First-principles data

WS2, doped with 10^20.35 cm⁻³ Ta, grown at 900 °C with anion share 0.4 by our DFT code (r²SCAN) (remark: an upper limit) => base-10 logarithm of the compensating charge per cubic centimeter 12
SnS, doped with 10^19.1 cm⁻³ Na, grown at 400 °C with anion share 1 by our DFT code (r²SCAN) (remark: an upper limit) => base-10 logarithm of the compensating charge per cubic centimeter 12
Cu2O, doped with 10^18.5 cm⁻³ N, grown at 750 °C with anion share 1 by VASP (PBEsol with hybrid band edges) => base-10 logarithm of the compensating charge per cubic centimeter 18.85
Ge, doped with 10^20.1 cm⁻³ Ga, grown at 650 °C by VASP (PBEsol) (remark: an upper limit) => base-10 logarithm of the compensating charge per cubic centimeter 12